AuCNO (R-3) by LDA (remark: doubtful) => orientationally averaged effective hole mass (harmonic average) 3.068 mₑ
Nb2CoAl3 (Cmmm) by SOGGA11 => mean density of states in a window of roughly ±0.2 eV centred on EF 0.703 states/eV per atom, electron spin polarization in an energy window around EF -28.98 %, highest spin magnetic moment among all atomic sites 0.642 μB
NbWGe2Si2 (C2/m), -0.8% biaxial strain in the (001) plane by r²SCAN => first-shell Nb bond distance (max.) 2.728 angstrom, out-of-plane strain ε⊥ for the (001) orientation 0.533 %
Zr3NbMn4 (Pmmm) by r²SCAN (remark: doubtful: it includes the strain energy of another functional's geometry) => enthalpy of formation 0.1 eV atom⁻¹
Mg2SnCdSe4 (C2/m) by r²SCAN => enthalpy of formation -1.0 eV atom⁻¹
Ga₂S₃ (Cm), +0.8% uniaxial strain along [001] by GGA-PBEsol (remark: doubtful) => orientationally averaged effective hole mass (harmonic average) 1.044 mₑ
CrCuPt₂ (P4/mmm) by BEEF-vdW => mean atomic volume 14 Å³/atom
TaOF2 (P4/mmm) by MACE-MPA-0 (machine-learned potential) => compression modulus 114 GPa